DFT results

Compound & Symmetry & System & Method & Remark & Result \\
\hline
TaRu3B & Pm-3m & Nb_Ta, 1 in 8 & LDA & - & N(E) within ~0.4 eV of E_F 0.321 states/eV per atom \\
Zr12C6AsP2Se3 & P-62m & - & PBEsol & - & N(E) within ~0.4 eV of E_F 0.383 states/eV per atom; Zr4C2PSe–Zr4C2AsSe mixing energy (P-6m2 endmembers as reference) 2.741 meV/atom \\
Mo2ZnO4 & P-1 & neutral V_Zn, 42-atom cell & HSEsol & - & N(E) within ~0.4 eV of E_F 0.129 states/eV per atom \\
Fe5Al6 & C2/m & Cr_Fe (8-fold site), 1 in 15 & PBEsol & - & N(E) within ~0.4 eV of E_F 0.933 states/eV per atom; spin polarization ratio near the Fermi energy -43.58 %; total magnetic moment per cell 13.08 Bohr magnetons; maximum site-projected spin moment 2.310 Bohr magnetons \\
Ag2ZnF5 & Cmcm & - & HSE06 & - & N(E) within ~0.4 eV of E_F 0.327 states/eV per atom \\
Y2Ir3Ga & P6_3/mmc & neutral Y_Ir, 36-atom cell & HSE06 & - & N(E) within ~0.4 eV of E_F 0.463 states/eV per atom \\
La3Ru & Pnma & Zr substituting for La (site 1 of 2), 8.33% Zr & optPBE-vdW & - & N(E) within ~0.4 eV of E_F 1.206 states/eV per atom \\
Mn2IrAl & F-43m & neutral Mn-on-Ir antisite, 32-atom cell & PBEsol & doubtful & N(E) within ~0.4 eV of E_F 0.572 states/eV per atom; spin polarization ratio near the Fermi energy 80.24 %; total magnetic moment per cell 14.01 Bohr magnetons; maximum site-projected spin moment 2.866 Bohr magnetons \\
Cu3AsS4 & P-43m & Mo_Cu, 1 in 12 & MS-PBEl & - & N(E) within ~0.4 eV of E_F 0.349 states/eV per atom \\
Sr2CuO3 & Immm & P_O (next to 2 Cu), 1 in 15 & BLYP & - & N(E) within ~0.4 eV of E_F 0.209 states/eV per atom \\
VNi2Si3 & R3m & neutral Si_Ni (next to 5 Si and 3 V), 24-atom cell & HSE06 & - & N(E) within ~0.4 eV of E_F 0.337 states/eV per atom \\
PdAg5Sn2 & P3m1 & Li substituting for Ag (site 3 of 5), 20% Li & PBEsol & - & N(E) within ~0.4 eV of E_F 0.328 states/eV per atom \\
Zr6RhSb2 & P31m & neutral Rh_i, 27-atom cell & r2SCAN+SOC & - & N(E) within ~0.4 eV of E_F 0.703 states/eV per atom \\
Heusler TiCu2Al & - & vanadium at the Ti position, 25% V & WC & - & N(E) within ~0.4 eV of E_F 0.544 states/eV per atom; spin polarization ratio near the Fermi energy 26.19 %; maximum site-projected spin moment 1.507 Bohr magnetons \\
MgRh4Zn2In & P4/mmm & neutral Mg vacancy, 32-atom cell & BEEF-vdW & doubtful & N(E) within ~0.4 eV of E_F 0.742 states/eV per atom \\
Nb2W4Mo3 & P-3m1 & neutral W-on-Mo antisite (next to 8 W), 36-atom cell & SOGGA & - & N(E) within ~0.4 eV of E_F 0.471 states/eV per atom \\